Calculated properties

According to rev-vdW-DF2, bismuth bromide [No. 182] (under biaxial strain of -1.5% in the (0001) plane) (remark: doubtful) has a mean electron effective mass of 0.57 m_e.
At the r2SCAN meta-GGA level, AlInCd₃O₆ [No. 160] (constrained to the Zn₃InAlO₆ lattice) shows a mean electron effective mass of 0.21 m_e.